tetragonal Sn2GeO6 (No. 136) / r²SCAN / volume: 11.1 Å³/atom